[PBEsol ΔSCF on r2SCAN+rVV10 geometries] hydroxylated monoclinic HfO2(-111), with 2.3 terminal OH, 2.3 bridging OH and 2.3 H2O per nm², surface O atom (bonded to O and 3 Hf; 2.4 Å below the adsorbate-free surface's top heavy atom; one of 2 alike) beside reacted F2 (split into 2 × F (on Hf)), coverage 0.76 per nm² (remark: its lab check passed, but had no case like this; other products may be lower; less sure, as electrons probably drifted into a level that the hole pulls down): core-level O 1s binding energy (from the vacuum level of the adsorbate-free surface, calibrated to one measured line) = 537.00 eV, core-level O 1s binding-energy shift (relative to the substrate's own line) = 2.11 eV
[HSE06 ΔSCF on r2SCAN+rVV10 geometries] hydroxylated α-Al2O3(0001) (15.3 bridging OH/nm²), surface O atom (bonded to H and 2 Al, and to Ga of the adsorbate; donating 2 H bonds to O; level with the adsorbate-free surface's top heavy atom; one of 3 alike) beside the adsorbed product of the step O-H* + Ga2Cl6 → O-Ga2Cl5* + HCl, coverage 0.73 per nm² (remark: its lab check passed, but had no case like this; the product may have lower forms): core-level O 1s binding energy (from the vacuum level of the adsorbate-free surface, calibrated to one measured line) = 536.15 eV, core-level O 1s binding-energy shift (relative to the substrate's own line) = 1.99 eV
[HSE06 ΔSCF on r2SCAN+rVV10 geometries] α-cristobalite SiO2(101) with 4.9 single silanols per nm², surface O atom (bonded to H and Si, and to V of the adsorbate; level with the adsorbate-free surface's top heavy atom) beside the adsorbed product of the step O-VO(OiPr)2* + H → O-VO(OiPr)(OCMe2)* + H2 (earlier: VO(OiPr)3 binds at O-H and loses OiPr as iPrOH), coverage 0.61 per nm² (remark: its lab check passed, but had no case like this; the product may have lower forms): core-level O 1s binding energy (from the vacuum level of the adsorbate-free surface, calibrated to one measured line) = 539.11 eV, core-level O 1s binding-energy shift (relative to the substrate's own line) = 1.16 eV
[HSE06 ΔSCF on r2SCAN+rVV10 geometries] hydroxylated wurtzite-phase ZnO(10-10) carrying 3.0 terminal and 3.0 bridging OH with 3.0 co-adsorbed H2O per nm², surface O atom (bonded to Zn, and to W of the adsorbate; 0.2 Å above the adsorbate-free surface's top heavy atom) beside the adsorbed product of the step O-H* + WF6 → O-WF5* + HF, coverage 0.75 per nm² (remark: its lab check passed, but had no case like this; the product may have lower forms; less sure, as electrons probably drifted into a level that the hole pulls down): core-level O 1s binding energy (from the vacuum level of the adsorbate-free surface, calibrated to one measured line) = 536.77 eV, core-level O 1s binding-energy shift (relative to the substrate's own line) = 1.81 eV
[r2SCAN ΔSCF on r2SCAN+rVV10 geometries] clean monoclinic ZrO2(-111) surface, surface O atom (bonded to 3 Zr, and to Zn of the adsorbate; 0.6 Å below the adsorbate-free surface's top heavy atom) beside intact adsorbed ZnEt2, coverage 0.75 per nm² (remark: its lab check passed, but had no case like this): core-level O 1s binding energy (from the vacuum level of the adsorbate-free surface, calibrated to one measured line) = 534.88 eV, core-level O 1s binding-energy shift (relative to the substrate's own line) = -0.27 eV, initial-state part of the O 1s shift (relative to the substrate's own line) = -0.23 eV, final-state (screening) part of the O 1s shift (relative to the substrate's own line) = -0.04 eV